Ce2PoO6 [P-3m1] by r²SCAN => energy separation ΔE to the next valence band 0.54 eV
BiCdInS4 [Imma] by r²SCAN+rVV10 => energy separation ΔE to the next valence band 0.00 eV
Nb4RbBr11 [Pmma] by r²SCAN+rVV10 => energy separation ΔE to the next valence band 0.00 eV
LaY3Se6 [P21/m] by r²SCAN+rVV10 => energy separation ΔE to the next valence band 0.38 eV
Sn4GaSb5 [R3m] by r²SCAN+rVV10 => energy separation ΔE to the next valence band 0.08 eV
Ti2ZnSrO6 [C2/c] by r²SCAN => energy separation ΔE to the next valence band 0.19 eV
CdMg2O3 [P-3m1] by r²SCAN => energy separation ΔE to the next valence band 0.00 eV
BiAgLi2F6 [R3] by r²SCAN => energy separation ΔE to the next valence band 0.02 eV
trichlorosulfonium hexachloroantimonate [C2/m] by r²SCAN+rVV10 => energy separation ΔE to the next valence band 0.00 eV
Cu2NdPrO2S2 [P4mm] by r²SCAN => energy separation ΔE to the next valence band 0.00 eV
VCuCs2Se4 [Fddd] by r²SCAN+rVV10 => energy separation ΔE to the next valence band 0.00 eV
Li5NAt2 [Immm] by r²SCAN => energy separation ΔE to the next valence band 0.06 eV